We ran PBEsol + SOC on MgAu2Ga (P63/mmc) and found that its ħω_max is 30 meV. We ran r²SCAN on Heusler YCu2In and found that its ħω_max is 24 meV. When Pd5Se4 (P21/c) is calculated with GGA-PBEsol, the ħω_max is 31 meV. When TiAl3-type TaGa3 is calculated with PBEsol + SOC, the ħω_max is 30 meV.